DFT results

trimethylsilylated α-cristobalite SiO₂(101) (2.4 OSiMe3/nm², 2.4 OH/nm²), B atom (in BCl2; bonded to 2 Cl, and to C of the surface) of reacted BCl3 (split into CH3BCl2 (with CH3 from the slab, with no bond to the surface) and Cl (on Si)), 0.61 nm⁻² coverage by HSE06 ΔSCF on r2SCAN+rVV10 geometries (remark: not checked against measurements; one of several forms of this termination; other products may be lower; less sure, as electrons probably drifted into a level that the hole pulls down) => B 1s XPS peak shift in binding energy, referenced to B with 3 bonded Cl neighbours in BCl₃ vapour -2.65 eV